According to HSE06 + SOC, electron transport in Au7P10I (P-31m) has a thermopower at 300 K for a doping level of 1e+18 cm⁻³ of -398 uV/K, a thermopower at 300 K for a doping level of 1e+19 cm⁻³ of -204 uV/K and a thermopower at 300 K for a doping level of 1e+20 cm⁻³ of -53 uV/K.